Computed values

compound, system, method, remark, result
amorphous oxide of In and Ga in the atomic ratio 2:1, "O atom (of a hydroxyl; neighbours Ga at 1.93 Å (which has 5 O), In at 2.21 Å (6 O), Ga at 2.34 Å (5 O); H at 0.983 Å; 0.98 Å from the defect) at interstitial H (charge +1; as a hydroxyl; nearest metals Ga at 2.4 Å, In at 2.6 Å, Ga at 2.8 Å, Ga at 2.9 Å and In at 3.0 Å)", HSE06 ΔSCF on r²SCAN geometries, "a learned potential made the glass; without the cell's charged background, about 0.2 eV higher per unit of positive charge", "O 1s chemical shift in binding energy, referenced to the average of all O sites in the defect-free film 1.46 eV"
Al2O3-covered Al0.25Ga0.75N(0001), O atom (bonded to 3 Al at 1.75 to 1.89 Å; 1.9 Å from the defect's centre; 3.0 Å into the amorphous Al2O3 from the interface at the Ga face (0001) of Al0.25Ga0.75N) at an O vacancy (charge +2; 2.7 Å into the amorphous Al2O3 from the interface at the Ga face (0001) of Al0.25Ga0.75N) in a stack, PBEsol ΔSCF on HSE06 geometries, atoms' shifts narrowly missed their lab check; one small model of the interface; the glass has partly ordered, "O 1s core-level shift relative to the same atom in the defect-free structure 1.71 eV; O 1s chemical shift due to initial-state effects, relative to the same atom in the defect-free system 1.87 eV; final-state contribution to the O 1s core-level shift relative to the same atom without the defect -0.16 eV"
"In-Ga-Zn oxide (amorphous, 1:4:1 metal atomic ratio)", "O atom (neighbours In at 2.08 Å (which has 5 O), In at 2.12 Å (5 O), In at 2.12 Å (6 O); 2.32 Å from the defect) at an O vacancy (charge +2; the missing O was bonded to 3 In and 1 Ga; nearest metals In at 2.4 Å, In at 2.5 Å, In at 2.5 Å, Ga at 2.5 Å and Ga at 3.2 Å)", LAK ΔSCF on r²SCAN geometries, "not checked against measurements; a learned potential made the glass; includes a lasting rearrangement of the glass; without the cell's charged background, about 0.2 eV higher per unit of positive charge", "O 1s chemical shift in binding energy, referenced to the average of all O sites in the defect-free film -0.06 eV"
SiO2 on strain-relaxed Si0.25Ge0.75(001), O atom (bonded to 2 Si at 1.61 to 1.68 Å with an angle of 119°; 3.1 Å from the defect's centre; 0.4 Å into the amorphous SiO2 from the interface) at a Ge dangling bond (backed by two Si and one Ge) (charge -1; 0.9 Å into the Si0.25Ge0.75 from the interface) in a stack, HSE06 ΔSCF, atoms' shifts narrowly missed their lab check; one small model of the interface; the alloy is an ordered stand-in, O 1s core-level shift relative to the same atom in the defect-free structure -0.57 eV
"In-Ga-Zn oxide (amorphous, 1:1:4 metal atomic ratio)", hydroxyl's O at an O vacancy holding two H (charge +2), r²SCAN ΔSCF, "a learned potential made the glass; without the cell's charged background, about 0.2 eV higher per unit of positive charge; some sites aren't minima in HSE06", "O 1s ⟨ΔEb⟩ over 6 sites (zero at the mean O binding energy of the film without defects) 1.42 eV; O 1s BE shift vs. the defect-free film's O mean (lowest of 6 sites) 0.85 eV; highest O 1s core-level shift among 6 sites, relative to the mean O 1s binding energy of the defect-free film 1.93 eV"
all-amorphous Hf0.5Zr0.5O2-on-SiO2 stack, O atom (bonded to 1 Zr at 1.90 Å and 1 Hf at 1.96 Å with an angle of 155°; 3.6 Å from the defect's centre; 1.3 Å into the amorphous Hf0.5Zr0.5O2 from the interface) at an O vacancy (charge 0; 2.7 Å into the amorphous Hf0.5Zr0.5O2 from the interface) in a stack, PBEsol ΔSCF on HSE06 geometries, atoms' shifts narrowly missed their lab check; one small model of the interface, "O 1s BE shift (reference: mean peak position inside the amorphous Hf0.5Zr0.5O2, defect absent) -0.25 eV; ΔE_init(O 1s) relative to the mean binding energy inside defect-free a-Hf0.5Zr0.5O2 -0.38 eV; core-hole screening part of the oxygen 1s XPS peak shift from the mean position inside the defect-free amorphous Hf0.5Zr0.5O2 layer 0.13 eV"
α-alumina, "pair made of lanthanum replacing aluminum and zinc replacing aluminum, charge -1, atom: O with 2 Al at 1.78 to 1.88 Å, 1 Zn at 2.07 Å and 1 La at 2.12 Å, 2.1 Å from the defect", PBEsol ΔSCF on r²SCAN geometries, such values missed their lab check, O 1s binding energy shift with respect to the pristine bulk -1.43 eV
TiN(001)/m-HfO2(010)/TiN(001) stack, O atom (bonded to 2 Hf at 2.00 to 2.09 Å and 1 Ti at 2.02 Å; 2.7 Å from the defect's centre; 2.0 Å into the monoclinic HfO2(010) from the electrode's outer plane) at an O vacancy (2.2 Å into the monoclinic HfO2(010) from the electrode's outer plane) in a stack, PBEsol ΔSCF on r²SCAN geometries, "atoms' shifts narrowly missed their lab check; one small model of the interface; the stack has a lower, rebuilt form; the shift's zero is unsure by a few tenths of an eV", "ΔEB(O 1s) with respect to the mean EB 3 to 5.5 Å from the metal in monoclinic HfO2(010) without the defect -0.58 eV; initial-state contribution to the O 1s core-level shift relative to the average line 3 to 5.5 Å from the metal in defect-free monoclinic HfO2(010) -0.25 eV; O 1s ΔBE, final-state part (ref. mean line 3–5.5 Å from the metal in defect-free m-HfO2(010)) -0.33 eV"